Compound & Space group & System & Method & Remark & Directional harmonic mean hole mass ⟨1/m$_{h}$*⟩⁻¹ [mₑ] \\
\hline
CdCl$_{2}$ & R$\bar{3}$m, rhombohedral & +1% biaxial strain parallel to (0001) & PBE+D3(BJ) & doubtful & 1.370 \\